Calculated properties

## TaF5 adsorbed on bare monoclinic ZrO2(-111), coverage 0.75 per nm², intact
r²SCAN+rVV10 results
minimum F-Zr distance between adsorbate F and surface Zr: 2.19 angstrom
minimum Ta-O distance between adsorbate Ta and surface O: 1.90 angstrom
largest adsorption-induced change in Ta-F bond length: 0.220 angstrom